First-principles data

IrPt5 in C2/m
functional: DFT-HSE06
density of states within about 0.2 eV of the Fermi level: 1.021 states/eV per atom

Ru₂TaNbN₄ in P3m1, No. 156
functional: optB88-vdW
density of states within about 0.2 eV of the Fermi level: 0.476 states/eV per atom

C54 TiGe₂, +2% (100) biaxial strain, out-of-plane dimension fixed
functional: DFT-r2SCAN
density of states within about 0.2 eV of the Fermi level: 0.365 states/eV per atom
energy relative to the unstrained cell: 12.42 meV/atom
mean in-plane stress, positive in tension: 5.850 GPa

In2AlSb3 in Cm
functional: DFT-r2SCAN
density of states within about 0.2 eV of the Fermi level: 0.389 states/eV per atom